First-principles data

Calculations on N3 Ta1 V2 [P4/mmm] with DFT-HSE06 yield an elastic stiffness constant C33 of 668.4 GPa, an elastic stiffness constant C44 of 56.93 GPa, a Poisson's ratio from the Hill-averaged bulk and shear moduli of 0.351, a longitudinal sound speed in the polycrystalline material of 7.235 km s⁻¹, a polycrystalline transverse sound velocity of 3.470 km s⁻¹ and a θD^el of 525.4 K.

Calculations on Ag1 Br3 I1 Na3 [Pm-3m] with SG4 yield a B0 of 24 GPa.

With vdW-DF, we obtain for Au1 La1 S2 [R-3m] a hole effective mass (harmonic mean over directions) of 0.682 m0.

With DFT-PBEsol, we obtain for NaLiIn2Se4 [I-4] a low-frequency dielectric constant of 9.

With r2SCAN+rVV10, we obtain for TaWSe3Te [P3m1] (+1.5% biaxial strain in the (0001) plane) a lattice strain Δd/d0 of the (0001) planes of -0.510 %.

Calculations on In1 Pt1 Ti1 Zn1 [F-43m] (fixed TiNiZnIn cell) with BEEF-vdW yield an avg. Fermi velocity vF of 3.481 10⁵ m/s.

Calculations on RbK2P [Fm-3m] with MACE-MPA-0+D3(BJ) (machine-learned potential) yield a minimum optical phonon frequency ω_min at the Γ point (imaginary modes negative) of 86.83 1/cm.

With DFT-PBEsol, we obtain for Ge1 Si4 Sn3 [P1] a theoretical band gap of 0.2 eV.

With DFT-HSE06, we obtain for Al1 V2 [I4/mmm] a minimum optical phonon frequency ω_min at the Γ point (imaginary modes negative) of 284.2 1/cm.

Calculations on Cs1 F1 I1 [I4/mmm] with DFT (LDA) yield an average electron effective mass of 0.79 m0.

With DFT-HSE06, we obtain for Sc2Cu3In2 [R-3m] a theoretical band gap of 0.0 eV.

With DFT-PBEsol, we obtain for Nb3CrMo4 [P4/mmm] (on the lattice of Nb3TiMo4) a minimum optical phonon frequency ω_min at the Γ point (imaginary modes negative) of 58.95 1/cm.

Calculations on Ge1 Se5 Sr4 [I4] with HSEsol yield a cell volume per atom of 29 A^3/atom.

Calculations on As1 P1 Ta1 [P4/nmm] with PET-OMat-S (machine-learned potential) (remark: without LO-TO splitting) yield a highest-frequency Γ mode without LO–TO splitting of 330 1/cm.

Calculations on AgCu3 [Pmmm] with SCAN yield a D(E) averaged from about 0.2 eV below to about 0.2 eV above EF of 0.294 states/eV per atom.

Calculations on Co3InN [Pm-3m] with DFT-PBEsol (remark: without LO-TO splitting) yield a highest-frequency Γ mode without LO–TO splitting of 527 1/cm.